formula & space group & method & remark & energy of mixing from KSbS2 and AgSbS2 in the C2/c structure [meV/atom] \\
\hline
monoclinic KAgSb2S4 & C2 & PBEsol+D3 & doubtful: it includes the strain energy of another functional's geometry & 67.97 \\